DFT results

rev-vdW-DF2 run on AlH(CH3)2Cl* → AlH(CH3)2* + Cl* on Al/Sc-terminated Al3Sc(111) (remark: this method puts whole depositions too far uphill) finished: ΔE of reaction with adsorbates at infinite separation = -0.10 eV
rev-vdW-DF2//r2SCAN+rVV10 run on chlorinated α-Al2O3(0001) surface with 5.1 terminal Cl/nm² and 5.1 bridging OH/nm², etch step *AlCl + HCl(g) → *AlCl-Cl + H (on 1 Cl) (HCl splitting its H-Cl bond), 1.37 nm² surface cell (remark: not checked against measurements; other bonds change too; the product isn't quite the equation's) finished: reverse barrier = 0.53 eV
transition-state theory on optB88-vdW//r2SCAN+rVV10 run on bare Ru(0001) slab, reaction HfCl4 → HfCl3* + Cl* at a full inhibitor layer of methanethiol (bound by MeSH → CH3S* + ½ H2; 6.3 per nm²), less one molecule per cell,, 1.57 nm² supercell, gas pressure 10 Pa (remark: not checked against measurements; an unconfirmed saddle; the inhibitors move aside, over an unknown barrier; the product can fall back, so it assumes a further step that takes 1 s; with estimated vibrations) finished: lg(r_net / s⁻¹) per site, competing pathways excluded, T = 150 °C = -2.0, lg(r_net / s⁻¹) per site, competing pathways excluded, T = 250 °C = -1.6, lg(r_net / s⁻¹) per site, competing pathways excluded, T = 350 °C = -2.6
CCSD(T)//ωB97X-D3(BJ) run on gas-phase dissociative electron attachment e⁻ + InH2(tBu) → InH2⁻ + tBu (remark: not checked against measurements) finished: thermochemical reaction threshold ΔE(0 K) = 0.89 eV
LDA run on tetragonal (P42/nmc) ZrO2 with Y on 12.5% of the cation sites and compensating vacancies on 3.12% of the O sites, with the dopants filling adjacent cation planes in turn, normal to the polar phase's c axis, stress-free, Zr28Y4O62 cell (remark: the cell is held, and may deform if free) finished: average high-frequency dielectric constant ε_∞ = 5.37
r2SCAN on r2SCAN+rVV10 geometries run on bare (110) face of RuAl, reacted GaCl3 (split into ClGa (on Ru) and 2 × Cl (on Al and Ru)), adsorbate coverage of 1.00 per nm² (remark: other products may be lower) finished: surface work function in the presence of the adsorbate = 5.33 eV
optB88-vdW//rev-vdW-DF2 run on CH3NC(CH2)NCH2* → CH3NCCH2* + CH2N* on Si-terminated NiSi2(111) (remark: not checked against measurements) finished: ΔE of reaction with adsorbates at infinite separation = 0.37 eV
ωB97M-V/SMD//B3LYP-D4 with 12 explicit outer waters run on proton dissociation step [Ru(C2H3N3)(H2O)5]^2+ <=> [Ru(C2H2N3)(H2O)5]^+ + H^+ in water, ligand, in any protonation state: 1,2,4-triazole (remark: this method missed its lab check; the method's mean absolute error on like measurements is 1.6 log units) finished: pK_a at 25 °C = 5.2, standard reaction free energy ΔG° at 25 °C = 29.9 kJ/mol
PBEsol on HSE06 geometries run on β-Si3N4, C_i center, charge +3, spin 1/2, about Cs symmetry, nucleus: Si with 4 N at 1.70 to 1.87 Å, 2.35 Å from the atom with the most spin, mean of 2 alike (remark: the isotropic part lacks core polarization) finished: isotropic HFCC of ²⁹Si = -34.3 MHz, anisotropic part b of the silicon-29 hyperfine interaction (where A∥ = a + 2b) = -0.77 MHz
CCSD(T)//ωB97X-D3(BJ) run on gas-phase Ni(CO)(N2) fragmentation yielding Ni(CO) and N2 (remark: not checked against measurements; some of this molecule's thresholds have a large triples correction) finished: BDE at 0 K = 1.17 eV
r2SCAN-D4/SMD//B3LYP-D4 with 12 explicit outer waters run on [Fe(C3H2O4)(H2O)4]⁺(aq) + C3H2O4²⁻(aq) ⇌ [Fe(C3H2O4)2(H2O)2]⁻(aq) + 2 H2O, ligand, in any protonation state: malonate (remark: the same calculation in ωB97M-V/SMD missed its lab check; the method's mean absolute error on like measurements is 1.9 log units) finished: log10 of the stability constant at 25 °C = 7.3
HSE06 on r2SCAN geometries run on amorphous In-Ga-Zn oxide (In:Ga:Zn = 2:1:2), Ga atom (bonded to 5 O at 1.80 to 2.20 Å), defect-free, quenched sample 2 (remark: such values missed their lab check; a learned potential made the glass; the sign means little, as η is near 1) finished: ⁷¹Ga QCC (C_Q) = 28.1 MHz
HSE06 on r2SCAN geometries run on low-density amorphous InGaZnO4 (5.24 g/cm³), In atom (bonded to 4 O; to 5 O without the defect; 2.72 Å from the defect) at an O vacancy holding two H (charge +2; as one H on metal and a hydroxyl; the missing O was bonded to 2 In and 2 Zn; nearest metals Zn at 1.9 Å, Zn at 2.0 Å, In at 2.3 Å, In at 2.7 Å and Ga at 3.5 Å) (remark: such values missed their lab check, which had only other elements; a learned potential made the glass) finished: ¹¹⁵In NMR quadrupolar coupling parameter C_Q = -115 MHz
r2SCAN-D4//PBE0-D3(BJ) run on gas-phase reaction [Mg(NHtBu)2]2 → 2 Mg(NHtBu)2 (remark: not checked against measurements) finished: enthalpy change of dissociation at 298 K = 258.3 kJ/mol
detailed balance with unit sticking on optB88-vdW//rev-vdW-DF2 run on Al(N(CH3)2)2Cl(ads) on aluminum/rhodium-terminated RhAl(110) (remark: the same calculation in rev-vdW-DF2 missed its lab check on binding energies) finished: log10(k_des/s⁻¹) at 200 °C = -10.4, log10(k_des/s⁻¹) at 300 °C = -5.2, log10(k_des/s⁻¹) at 400 °C = -1.6
ωB97M-V with measured sublimation enthalpies and rev-vdW-DF2's formation energy of the solid run on reaction 1/2 [Cu(iPr-amd)]2(g) + 3 Al(CH3)3(g) → CuAl2(s) + Al(iPr-amd)(CH3)2(g) + 7/4 C2H4(g) + 7/2 CH4(g), iPr-amd: N,N'-diisopropylacetamidinate (remark: this method missed its lab check) finished: reaction enthalpy at 298 K = -2.63 eV